Calculated properties

Zn2Sn3Ta2O13 in P-1, #2
functional: r2SCAN
ρ: 7.42 g/cm3
formation energy with respect to competing phases: 53 meV per atom
cohesive energy (E_coh): 5.49 eV atom⁻¹